Computed values

At the RPBE ΔSCF on r²SCAN+rVV10 geometries level, a surface W atom (bonded to 10 W, and to N of the adsorbate; 0.1 Å above the adsorbate-free surface's top heavy atom; one of 2 alike) beside intact adsorbed SiMe2(NMe2)2 on bare W(110) (coverage 0.88 per nm²) (remark: its lab check passed, but had no case like this; at best metastable, as a reacted form is lower) shows a W 4f7/2 core-electron binding energy (CEBE) from EF on a scale anchored to one measured line of 31.27 eV and a W 4f7/2 CLS relative to the substrate component of -0.12 eV.